[r2SCAN meta-GGA] Co2TiP2 in No. 164, substitutional Fe on the Co site, 16.7% Fe: density of states within about 0.4 eV of the Fermi energy = 0.721 states/eV per atom
[AM05] L12 GaFe3: density of states within about 0.4 eV of the Fermi energy = 0.702 states/eV per atom, spin polarization P close to the Fermi level = -21.31 %, highest spin magnetic moment among all atomic sites = 2.318 Bohr magnetons [observed: GaFe3 (Fm-3m): ordered moment = 2.18 μB (for Fe, 298 K, site D)]
[vdW-DF2] YPtCuGa2 in P4/nmm: density of states within about 0.4 eV of the Fermi energy = 0.529 states/eV per atom
[MS2] D03 Fe3Si (remark: doubtful: the cells may be in different spin or electronic states, so their differences needn't come from the stated change): density of states within about 0.4 eV of the Fermi energy = 0.746 states/eV per atom, spin polarization P close to the Fermi level = 63.13 %
[r²SCAN+rVV10] Ni4Hf3Si4 in No. 71, substitutional Zr on the Hf site (6-fold site), 1 in 9: density of states within about 0.4 eV of the Fermi energy = 0.342 states/eV per atom
[optB88-vdW] YB6 in No. 221, substitutional Ta on the Y site, 1 in 4: density of states within about 0.4 eV of the Fermi energy = 0.176 states/eV per atom
[DFT (PBEsol)] NiPd2CoFe4 in No. 123, neutral Fe-on-Ni antisite, 32-atom cell: density of states within about 0.4 eV of the Fermi energy = 0.988 states/eV per atom, spin polarization P close to the Fermi level = -42.10 %, total magnetic moment per cell = 56.53 Bohr magnetons, highest spin magnetic moment among all atomic sites = 2.738 Bohr magnetons
[r2SCAN meta-GGA] Sr2Fe2OSe2F2 in I4/mmm, neutral Sr vacancy, 36-atom cell: density of states within about 0.4 eV of the Fermi energy = 0.228 states/eV per atom, spin polarization P close to the Fermi level = -85.83 %, total magnetic moment per cell = 34 Bohr magnetons, highest spin magnetic moment among all atomic sites = 3.582 Bohr magnetons
[DFT-LDA] ordered TaWS3.5Te0.5 in No. 1, substitutional Nb on the Ta site (4-fold site), 1 in 4: density of states within about 0.4 eV of the Fermi energy = 0.478 states/eV per atom
[TM] SnCuAg2 in No. 123: density of states within about 0.4 eV of the Fermi energy = 0.314 states/eV per atom
[DFT (PBEsol)] La2Rh4AlGe3 in P-4m2, neutral Rh-on-Ge antisite (5-fold site), 30-atom cell: density of states within about 0.4 eV of the Fermi energy = 0.613 states/eV per atom
[DFT (PBEsol)] MnCo3Al2 in P-3m1, Si substituting for Al (site 3 of 3), 1 in 12: density of states within about 0.4 eV of the Fermi energy = 0.559 states/eV per atom, spin polarization P close to the Fermi level = 58.55 %, total magnetic moment per cell = 25.33 Bohr magnetons, highest spin magnetic moment among all atomic sites = 2.728 Bohr magnetons